Simulation summary

formula	system	method	remark	enthalpy of reaction at 298 K [eV]
reaction Ni(tmeda)Cl2(g) + H2O(g) → Ni(s) + tmeda(g) + 1/2 O2(g) + 2 HCl(g)	tmeda: tetramethylethylenediamine	ωB97M-V with measured sublimation enthalpies	this method missed its lab check	3.63
reaction Sc(N(CH3)2)3(g) + SiH4(g) → ScSi(s) + 3 CH3NCH2(g) + 7/2 H2(g)	-	ωB97M-V with measured sublimation enthalpies and rev-vdW-DF2's formation energy of the solid	this method missed its lab check	2.07
reaction MoOCl4(g) + 4/3 NH3(g) → Mo(s) + 1/6 N2(g) + NO(g) + 4 HCl(g)	-	ωB97M-V with measured sublimation enthalpies	this method missed its lab check	2.94